Calculated properties

* Hf4ZnCu (P4/mmm): TM average volume per atom 18.7 Å3/atom